DFT results

Calculations on ZrTi6Ge4 (R-3m) with vdW-DF2 (remark: doubtful: it includes the strain energy of another functional's geometry) yield a formation energy of -0.4 eV atom⁻¹.
With HSE06, we obtain for Ba2Ag6In (P-3m1) a formation energy of -0.2 eV atom⁻¹.
Calculations on Co4Fe4PdPt3Ni4 (C2/m) with r²SCAN yield a formation energy of -0.1 eV atom⁻¹.
With SG4, we obtain for HfTa4C4 (I4/m) a formation energy of -0.7 eV atom⁻¹.
Calculations on CaLaCo4Ge4 (P4/mmm) with PET-OMat-S (machine-learned potential) yield a formation energy of -0.5 eV atom⁻¹.
Calculations on ordered Hf0.5Ti0.5In0.5Al0.5 (I4/mmm) with vdW-DF2 yield a formation energy of -0.2 eV atom⁻¹.
Calculations on CaGa2Al (Pnma) with GGA-PBEsol yield a formation energy of -0.4 eV atom⁻¹.
With HSE06, we obtain for NaSnF2Cl (P2_1/m) (remark: doubtful: it includes the strain energy of another functional's geometry) a formation energy of -2.2 eV atom⁻¹.
Calculations on CoSn4 (I4_1/acd) with r²SCAN yield a formation energy of 0.1 eV atom⁻¹.
As measured, TiB (Pnma) has a formation enthalpy of -160.25 kJ/mol (298 K). Calculations on B27-titanium monoboride with HSE06 (remark: doubtful: it includes the strain energy of another functional's geometry) yield a formation energy of -0.9 eV atom⁻¹.
With PET-OMAD-S (machine-learned potential), we obtain for LaIr2GeSi (I4mm) a formation energy of -1.0 eV atom⁻¹.
With PET-OMat-S (machine-learned potential), we obtain for TiVWFe5Co4 (P1) a formation energy of -0.1 eV atom⁻¹.
With r²SCAN, we obtain for In4GaAs4Sb (Cm) a formation energy of -0.3 eV atom⁻¹.
Calculations on Sr2ZnSb2 (Ibam) with r²SCAN yield a formation energy of -1.0 eV atom⁻¹.
Calculations on ordered Ba0.125Ca0.375Sr0.5Cd (R3m) with r²SCAN yield a formation energy of -0.2 eV atom⁻¹.
With PET-OMat-S (machine-learned potential), we obtain for V2Pd (P4/nmm) a formation energy of -0.2 eV atom⁻¹.